First-principles data

a (010)-oriented CoCrP2 surface [P2_1/m] (thickness t = 6.1 Å) was studied in DFT-PBEsol, where its magnetic moment equals 0.19 μB per atom.
The (11-20) surface of CoCu2 [P-6m2] (6.2 Å film) was studied in HSEsol, where its magnetic moment equals 0.65 μB per atom.
Within DFT (r2SCAN), Co2PdNi5 [R3m] is found to have a magnetic moment of 0.96 μB per atom.
Within DFT (r2SCAN), a (11-20)-oriented AuCrTe2 surface [R-3m] (thickness t = 9.9 Å) is found to have a magnetic moment of 0.76 μB per atom.
A (111) thin film of Ti6Al2C (about 14 Å thick, orientation given in the ordered crystal's axes, with gallium in place of the outermost aluminum) was studied in DFT-PBEsol, where its magnetic moment equals 0.05 μB per atom.
GdAlH6 [R-3m] was studied in DFT (r2SCAN), where its magnetic moment equals 0.88 μB per atom.
Within DFT (r2SCAN), the (100) surface of HfCo2Ga5 [I4/mmm] (7.8 Å film) is found to have a magnetic moment of 0.20 μB per atom.
Within DFT-PBEsol, Fe3Ga [Cmcm] is found to have a magnetic moment of 1.60 μB per atom.